Calculated properties

Crystal & Space group & System & Theory & Remark & Result \\
\hline
GaCoLa$_2$O$_6$ & R$\bar{3}$ & - & PBE+U & - & maximum spin magnetic moment on a single atom 0.000 μB \\
FeMnLi$_2$O$_4$ & P2 & +0.75% uniaxial strain along [010] & PET-OMat-S (machine-learned potential) & - & cell volume per atom 9.5 Å³ per atom \\
K$_5$RbCl$_6$ & C2/m & +1.5% biaxial strain in the (100) plane & PBE+D3 & - & theoretical E$_g$^dir 4.862 eV \\
ordered Ge$_{0.75}$Si$_{0.25}$ & C2/m & +2% uniaxial strain along [001] & LDA & - & longest Si bond length in the first coordination shell 2.422 angstrom; avg. transverse strain ε$_T$ -0.389 % \\
tantalum monophosphide & P$\bar{6}$m2 & - & PBE & - & average DOS within approximately ±0.2 eV of the Fermi level 0.145 states/eV per atom; average Fermi velocity 4.028 10⁵ m/s \\
AlInCdO$_4$ & R3m & - & r2SCAN & doubtful: it includes the strain energy of another functional's geometry & E$_{form}$ -2.15 eV per atom \\
SnZrTiS6 & - & sheet & PBE & - & electron affinity χ 5.92 eV \\
ScBiAu$_2$O$_4$ & P$\bar{3}$m1 & on the lattice of Au2BiGaO4 & vdW-DF-cx & - & direction-averaged hole mass m$_h$ (harmonic mean) 0.419 m0 \\